Q: What does PBEsol ΔSCF on r2SCAN+rVV10 geometries give for a Br atom (bonded to Hf, and to 3 Co of the surface; one of 2 alike) of intact adsorbed HfBr4 on Co(0001) (clean surface) (coverage 1.19 × 10¹⁴ cm⁻²) (remark: its lab check passed, but had no case like this)?
A: The BE(Br 3d5/2) relative to the Fermi edge with single-line experimental calibration is 69.41 eV.

Q: What does r2SCAN+rVV10 give for the band of the O-H stretch of hydrogen-bonded OH bonded to three Al (the lower in wavenumber of 2 such; one mode per cell) at the reacting site after the step O-H* + HfCl4 → O-HfCl3* + HCl on α-Al$_{2}$O$_{3}$(1-102) (hydroxylated, terminal OH: 4.1 nm⁻², bridging OH: 4.1 nm⁻²) (in-plane cell area of 1.2 nm²) (remark: such values missed their lab check in r2SCAN+rVV10; the product may have lower forms)?
A: The band position (harmonic approximation) is 2707 1/cm and the harmonic frequency ω of the deuterated analog (D for H) is 1980 1/cm.

Q: What does ωB97X-D3(BJ) give for the transition state of the gas-phase ligand exchange AlH(CH3)2 + Si(CH3)3(N(CH3)2) → AlH(N(CH3)2)(CH3) + Si(CH3)4 (reaction path with spin multiplicity 1)?
A: The imaginary-mode wavenumber (magnitude) is 225 1/cm, the Al···Si separation in the additional bonding contact between the reactants is 2.79 Å, the MBO(Al–Si) for the additional bond between reactants 1 and 2 is 0.12 and the Hirshfeld fragment charge (first reactant) is -0.05 e.

Task: estimate the result of a mean-field microkinetic model on RPBE//rev-vdW-DF2 (worse than guessing on published processes) for thermal ALD of MoSi2 on Si-terminated hexagonal MoSi2(10-11) from Mo((CH3)3CN)2(N(CH3)2)2, then Si3H8 (doses: 10 Pa for 2 s then 100 Pa for 10 s, with 5 s purges) (remark: this model missed its lab check; growth from the precursor alone may be false; the model has no sink for the precursor's carbon, so any that stays limits growth; saturation is unsure, as dense layers rebuild the surface; no growth of MoSi2; that may be false, as this functional puts deposition too far uphill).
Answer: net Mo gain per ALD cycle at a substrate temperature of 100 °C 0.00 atoms/nm², net Si gain per ALD cycle at a substrate temperature of 100 °C 0.00 atoms/nm², net Mo gain per ALD cycle at a substrate temperature of 200 °C 0.00 atoms/nm², net Si gain per ALD cycle at a substrate temperature of 200 °C 0.00 atoms/nm², net Mo gain per ALD cycle at a substrate temperature of 300 °C 0.00 atoms/nm² and net Si gain per ALD cycle at a substrate temperature of 300 °C 0.00 atoms/nm²

Task: estimate the DFT-r2SCAN result for InGaZnO$_{4}$ (R3m) with [B_Ga] = 7.7×10²⁰ cm⁻³ (6.25% of all Ga sites) (host crystal with unmixed Ga and Zn layers at its undoped r2SCAN lattice constants, regularly spaced neutral dopants on sites with mirror symmetry only, without spin-orbit effects) (remark: not checked against measurements).
Answer: conduction electron group velocity as a fraction of the undoped band's at the filling level for one electron per dopant atom, corrected for folding by the dopant superlattice 0.99, spectral weight of the unfolded conduction band at the hypothetical E$_{F}$ for n = N$_{dopant}$ 94 %, contribution of boron orbitals to the conduction band at the hypothetical Fermi surface for one electron per dopant 0.4 % and pre-doping CB weight on the replaced atom at E$_{F}$ for 1 e⁻ per dopant 1.0 %

Task: estimate the ωB97X-D3(BJ) result for the reactant complex of the gas-phase ligand exchange WO2(CH3)Cl + Al(CH3)3 → WO2(CH3)2 + Al(CH3)2Cl (singlet).
Answer: d(Al–Cl) for the bond formed by the reaction 4.09 Å and Al-Cl MBO (bond formed on reaction) 0.00

Q: What does DFT-r2SCAN give for an O atom (bonded to 3 Ga; 2.56 Å from the defect) at an O vacancy holding two H (charge +2; as one H on metal and a hydroxyl; the missing O was bonded to 3 Ga; nearest metals Ga at 1.9 Å, Ga at 2.3 Å, Ga at 2.5 Å, Ga at 2.7 Å and Ga at 2.9 Å) in amorphous Ga$_{2}$O$_{3}$ (remark: not checked against measurements; a learned potential made the glass; without the cell's charged background, about 0.2 eV higher per unit of positive charge; with the core hole its sign may differ)?
A: The initial-state contribution to the O 1s binding energy shift from the average over O atoms in the defect-free film is 0.46 eV and the initial-state O 1s core-level shift (CLS) from the same atom's binding energy in the pristine structure is -0.13 eV.

Task: estimate the DFT-r2SCAN result for an O atom (bonded to 1 In and 2 Ga; 2.78 Å from the defect) at interstitial H (charge +1; as a hydroxyl; nearest metals Zn at 2.2 Å, Zn at 2.6 Å, Ga at 2.7 Å, Ga at 2.8 Å and In at 2.9 Å) in a-In–Ga–Zn–O with cation ratio In:Ga:Zn = 1:2:1 (remark: such values missed their lab check; a learned potential made the glass).
Answer: C_Q (e²qQ/h) of ¹⁷O 5.28 MHz and η$_{Q}$ 0.35

Task: estimate the DD-RSH-CAM result for tantalum on the zinc site ($\mathrm{Ta_{Zn}}$) in ordered Mg$_{0.125}$Zn$_{0.875}$Se [F-43m] (ordered-alloy cell, site 4b, Se coordination number 4, mean interatomic distance to these Se atoms 2.47 Å).
Answer: distance between Ta and its nearest neighbor Se in the 0 charge state 2.52 Å and off-centre displacement of the Ta atom at charge 0 0.30 Å

Q: What does RPBE ΔSCF on r2SCAN+rVV10 geometries give for a C atom (in C6H18N3Ti; bonded to 3 H and N; one of 6 alike) of the adsorbed product of the step Ti(NMe2)4 → Ti(NMe2)3* + NMe2* on Cu(100) (clean surface) (coverage 0.99 × 10¹⁴ cm⁻²) (remark: its lab check passed, but had no case like this; the product may have lower forms; the hole is probably overscreened in this small cell; a charge-transfer final state, so the main line may lie higher)?
A: The BE(C 1s) relative to the Fermi edge with single-line experimental calibration is 286.23 eV.

Q: What does r2SCAN on PBEsol geometries give for random substitution of rhodium by ruthenium in Rh [Fm-3m] (defect-to-lattice-site ratio 5.8:100)?
A: The DOS at E$_{F}$ is 1.1 states/(eV atom).

Q: What does DFT-HSE06 give for oxygen vacancy (V_O) in the vicinity of the HfO$_{2}$/GaN(0001) interface (0.8 Å into the amorphous HfO2 from interface 1, the Ga face, (0001), of GaN against HfO2, total charge +1, reaction: H in the O vacancy → the vacancy + H on a nearby anion) (remark: one path at one site in one model; not checked against measurements)?
A: The barrier for the forward reaction is 1.98 eV.

Q: What does RPBE give for interstitial fluorine in the (112)[1-10] symmetrical tilt boundary of θ-phase CuAl$_{2}$ (with 1.21 solute atoms per square nanometre) (remark: not checked against measurements; may include another fault beside the boundary; a lower structure may exist)?
A: The segregation energy at the most favourable site relative to the corresponding bulk CuAl$_{2}$ site, negative if bound is -0.28 eV.

Task: estimate the DFT-HSE06 result for a defect pair of tantalum on the zirconium site and calcium on the zirconium site ($\mathrm{Ta_{Zr}}$–$\mathrm{Ca_{Zr}}$) in monoclinic ZrO$_{2}$ [P2$_{1}$/c] (charge -2, spin 1/2, about C1 symmetry, nucleus: O with 1 Ta at 2.03 Å and 2 Zr at 2.08 to 2.14 Å, 2.03 Å from the atom with the most spin).
Answer: isotropic part of the ¹⁷O hyperfine tensor 3.93 MHz, uniaxial hyperfine constant b of the oxygen-17 nucleus (A∥ = a + 2b) -2.87 MHz, oxygen-17 quadrupole coupling constant (QCC) -1.69 MHz, quadrupolar asymmetry parameter η$_{Q}$ 0.73, Voronoi atomic spin population ρ 0.034 electrons and s-projected spin magnetization within the atom's PAW sphere -0.001 electrons

Task: estimate the r2SCAN ΔSCF on r2SCAN+rVV10 geometries result for an O atom (bonded to C, and to Ti of the surface) of intact adsorbed MeCHO on hydroxylated anatase TiO$_{2}$(001) surface (4.7 terminal OH/nm²) (coverage 0.78 × 10¹⁴ cm⁻²) (remark: the real surface's full reconstruction is left out; at best metastable, as a reacted form is lower).
Answer: initial-state contribution to the O 1s core-level shift relative to the substrate peak 1.04 eV

Q: What does r2SCAN+rVV10 give for a regular Ga-O bond near the interface of amorphous SiO$_{2}$ on β-Ga$_{2}$O$_{3}$(-201) (0.0 Å into the β-Ga2O3 from interface 1, total charge 0, reaction: Ga-O + HF → Ga-F + H-O) (remark: one path at one site in one model; may include a change elsewhere in the stack; not checked against measurements)?
A: The relative energy of the initial state (zero: separated neutral site and HF gas molecule) is -0.13 eV and the final-state energy on the reaction path, measured from the unreacted neutral site and isolated HF is -0.02 eV.

Task: estimate the DFT-r2SCAN result for interstitial Mg in monoclinic HfO2 [P21/c] (charge +2).
Answer: on-site spring constant k$_{min}$ of magnesium in the most compliant direction 6.1 eV/Å², Mg self-force constant in the principal direction of intermediate stiffness 19.9 eV/Å² and on-site force constant of Mg along the stiffest direction 28.6 eV/Å²

Task: estimate the DD-RSH-CAM result for C on Si's site in β-Si3N4 [P63/m].
Answer: off-centre displacement of the C atom at charge +1 0.68 Å

Q: What does r2SCAN+rVV10//rev-vdW-DF2 give for the reaction Co(CH3N(CH2)CH2CH2N(CH3)CH3)* → Co* + CH3N(CH2)CH2CH2N(CH3)CH3* on Al/Co-terminated CoAl(110) precovered with 2.2 I per nm² (0.91 nm² cell) (remark: the same calculation in rev-vdW-DF2 missed its lab check on clean surfaces' barriers; the energy of spin polarization is rev-vdW-DF2's; the barrier may be too high, as the path starts above the reactants' lowest state; only an estimate, as no saddle converged; the slab's lower magnetic state isn't used)?
A: The activation energy from the adsorbed reactant is 1.81 eV and the reverse activation energy relative to the separately adsorbed products is 1.08 eV.

Q: What does RPBE//rev-vdW-DF2 give for the reaction AlH(CH3)2* → AlH(CH3)* + CH3* on Al-terminated RuAl(100) precovered with 3.1 (Cp) per nm² (in-plane cell area 1.61 nm²) (remark: any barrier to entering the layer is left out; no saddle, and the path may rise further)?
A: The highest energy on the proposed pathway, relative to the vapor-phase reactant is 0.84 eV.

Q: What does PBEsol on r2SCAN geometries give for Ni-site Si in amorphous Ni$_{55}$W$_{45}$ (averaged over the different sites) (remark: not checked against measurements; a learned potential made the glass; only 2 sites gave a value; sites were chosen for an easy hop of the host's atom)?
A: The solute–vacancy binding energy for an adjacent Ni vacancy (positive = attraction) is 0.06 eV and the jump barrier into an adjacent nickel vacancy is 1.13 eV.

Task: estimate the HSE06+D3(BJ) result for an N vacancy near the interface of h-BN on monolayer MoS2 (1.8 Å into the h-BN from interface 1) (remark: one site in one model; shallow levels aren't counted; includes a wider rearrangement of the stack).
Answer: lowest-energy charge state throughout the monolayer MoS$_{2}$ gap 1 e

Task: estimate the DD-PBE0 on HSE06 geometries result for a defect pair of scandium on the gallium site and iron on the gallium site ($\mathrm{Sc_{Ga}}$–$\mathrm{Fe_{Ga}}$) in Ga1 N1 (charge 0, spin 5/2, about C1 symmetry, nucleus: Ga with 4 N at 1.94 to 1.96 Å, 3.2 Å from the atom with the most spin) (remark: the isotropic part lacks core polarization).
Answer: gallium-69 contact hyperfine constant 7.56 MHz and b(⁶⁹Ga) (axial hf term, A∥ = a + 2b) 1.20 MHz

Q: What does rev-vdW-DF2 give for SiH$_{2}$Cl$_{2}$* dissociating to SiHCl$_{2}$* + H* on Ni/Si-terminated NiSi(111) at 1.3 iPr-amd/nm² (1.54 nm² cell, iPr-amd: N,N'-diisopropylacetamidinate) (remark: not checked against measurements)?
A: The reaction energy E$_{rxn}$, non-interacting separate adsorbates is -1.05 eV.

Q: What does rev-vdW-DF2//r2SCAN+rVV10 give for the reaction 1/2 I2(g) → I(surface) on I-covered Ir(100) at a coverage of 10.2 I atoms/nm², starting from the clean surface (surface area of 1.18 nm² per cell) (remark: r2SCAN+rVV10 missed its lab check; a rebuilt layer, which a real surface needn't reach)?
A: The average reaction energy from zero to this coverage is -1.35 eV and the interval-averaged reaction energy (coverage from 6.8/nm² to the current coverage) is -0.29 eV.

Task: estimate the DFT-r2SCAN result for $\mathrm{Sn_{i}}$ migration in Si2 Zr1 [Cmcm] (cell edges c, a, b in order of increasing length).
Answer: Bader charge on Sn in the most stable configuration -0.30 e, magnetic moment of Sn in the lowest-energy state 0 Bohr magnetons, defect relaxation volume in the ground state 24.4 Å^3, shortest Sn-Si distance in the lowest-energy state 2.65 Å and shortest Sn-Zr distance in the lowest-energy state 2.88 Å

Q: What does r2SCAN+rVV10 give for a Hf atom (in C4H12HfN2; bonded to 2 N, and to N of the surface) of the adsorbed product of the step Hf(NMe2)3* → Hf(NMe2)2* + NMe2* (earlier: Hf(NMe2)4 dissociates at its bond to NMe2) on clean TiN(100) (coverage 0.86 × 10¹⁴ cm⁻²) (remark: the program warned about the relaxation's electronic state; the product may have lower forms)?
A: The shortest Hf-N bond distance is 2.04 Å, the longest Hf–N bond is 2.14 Å, the adsorbate–surface Hf–N bond length is 2.05 Å and the height relative to the topmost heavy atom of the surface before adsorption is 2.1 Å.

Q: What does PBE0-D3(BJ)//ωB97X-D3(BJ) give for the gas-phase ligand exchange IrCl(CO)3 + AlI3 → IrI(CO)3 + AlClI2 (remark: not checked against measurements)?
A: The H(products) − H(reactants) at 298 K is -44.0 kJ mol⁻¹.

Task: estimate the r2SCAN on r2SCAN+rVV10 geometries result for a Xe atom (bonded to La of the surface) of reacted XeF2 (split into Xe (on La) and 2 × F (on La)) on adsorbate-free hexagonal La$_{2}$O$_{3}$(0001) (coverage 0.83 × 10¹⁴ cm⁻²) (remark: other products may be lower).
Answer: ground-state Bader charge of Xe 0.01 e

Task: estimate the DFT-r2SCAN result for an extra Mn atom in organosilicate glass (SiCOH) with one methyl group to each Si (q = 0, cell-to-cell mean) (remark: the glass is a bond-switching model; an electronic state is unsure).
Answer: Bader charge of Mn at the transition state of migration 0.80 e, total magnetic moment at the transition state of migration 4.3 Bohr magnetons, shortest interatomic distance to Mn at the migration transition state 1.63 Å and strain energy of the amorphous host at the migration saddle point 4.27 eV

Q: What does DFT-HSE06 give for a defect pair of silicon on the hafnium site and lanthanum on the hafnium site ($\mathrm{Si_{Hf}}$–$\mathrm{La_{Hf}}$) in Hf1 O4 Si1 [I4$_{1}$/amd] (charge -2, spin 1/2, about C1 symmetry, nucleus: O with 2 Si at 1.64 to 1.77 Å and 1 La at 2.41 Å, 1.77 Å from the atom with the most spin)?
A: The smallest-magnitude principal value of the ¹⁷O hyperfine tensor is -36.9 MHz, the ¹⁷O principal hyperfine coupling constant (middle by magnitude) is -37.2 MHz, the principal component of A(¹⁷O) with the largest absolute value is -64.0 MHz and the core spin-polarisation contribution to A$_{iso}$(¹⁷O) is 6.39 MHz.

Task: estimate the r2SCAN ΔSCF result for an In atom (neighbours O at 2.09, 2.15, 2.18, 2.20, 2.23 and 2.30 Å; nearest metal Ga at 3.01 Å; 2.77 Å from the defect) at interstitial H (charge +1; as a hydroxyl; nearest metals Ga at 2.5 Å, Ga at 2.5 Å, In at 2.8 Å, In at 2.8 Å and Ga at 3.2 Å) in amorphous InGaZnO$_{4}$ (remark: not checked against measurements; a learned potential made the glass; includes a lasting rearrangement of the glass; without the cell's charged background, about 0.2 eV higher per unit of positive charge).
Answer: indium 3d core-level binding energy minus its mean value in the film without defects -0.16 eV